Calculated properties

When Sn₂VS₄Te₂ in Cm is calculated with MS1 (remark: doubtful: it includes the strain energy of another functional's geometry), the heat of formation is -0.34 eV atom⁻¹.

We ran PET-OMat-S (machine-learned potential) on Pt₂Ni₃TiAl₆ in Amm2 and found that its heat of formation is -0.67 eV atom⁻¹.

When HfTi2Zn2Al2 in C2/m is calculated with SevenNet-0 (machine-learned potential), the heat of formation is -0.34 eV atom⁻¹.

When UCu₄Al₈ in I4/mmm is calculated with PET-OMat-S (machine-learned potential), the heat of formation is -0.22 eV atom⁻¹.

When Ba2TaSnO6 in P4/mmm is calculated with PBEsol, the heat of formation is -2.65 eV atom⁻¹.

We ran PET-OMat-S (machine-learned potential) on Sc2Si3Ge in Pm and found that its heat of formation is -0.53 eV atom⁻¹.

We ran optB86b-vdW on Ni₃P₂ in P4̄m2 (remark: doubtful: it includes the strain energy of another functional's geometry) and found that its heat of formation is -0.40 eV atom⁻¹.

When Ca₂Al₂SiGeO₈F₂ in C2 is calculated with TPSS (remark: doubtful: it includes the strain energy of another functional's geometry), the heat of formation is -3.01 eV atom⁻¹.